Computed values

Q: What does B3LYP-D4/C-PCM give for the cleavage of the Ge–Si bond by aqueous F⁻ in the Ge(SiH₃)(OH)F-SiH₃ cluster model of SiGe (3 additional explicit water molecules, 1 M etchant, associative mechanism) (remark: this method missed its lab check; B3LYP-D4 and ωB97M-V disagree, so the saddle may be misplaced; ωB97M-V's barriers for Ge and SiGe are far above those from measured etch rates)?
A: The Gibbs free energy increase at 25 °C between the two points that define the ωB97M-V barrier is 159.6 kJ mol⁻¹.

Q: What does B3LYP-D4/C-PCM give for the aqueous cleavage of the Zn-O bond of Zn(OH)(H2O)2-OIn(OH)2(H2O) (a cluster model of an oxide of In, Ga, Zn or Sn, such as IGZO or ITO) by HCl (3 further explicit waters, etchant at 1 mol/L, its parts already together, a path on which the metal first binds the new group) (remark: this method missed its lab check; the metal has fewer neighbors than in many solids, so may react far more easily than its film; the metal may hold too few waters; ωB97M-V's barriers on metals are below measured ones; forms with a further bridge, which can be much lower, were left out)?
A: The Gibbs free energy increase at 25 °C between the two points that define the ωB97M-V barrier is 47.8 kJ mol⁻¹.

Q: What does B3LYP-D4/C-PCM give for oxidation by aqueous HO₂⁻ of the Si–H bond in silicon modeled as a SiH(SiH₃)(OH)–H cluster (1 M etchant, +3 explicit H2O, multi-step oxidation) (remark: this method missed its lab check)?
A: The Gibbs free energy increase at 25 °C between the two points that define the ωB97M-V barrier is 59.9 kJ mol⁻¹.

Task: estimate the B3LYP-D4/C-PCM result for the aqueous cleavage of the Ge-O bond of Ge(GeH3)(OH)2-OGeH3 (a cluster model of germanium's native oxide) by water (3 further explicit waters, in pure water, associative path) (remark: this method missed its lab check).
Answer: Gibbs free energy increase at 25 °C between the two points that define the ωB97M-V barrier 88.0 kJ mol⁻¹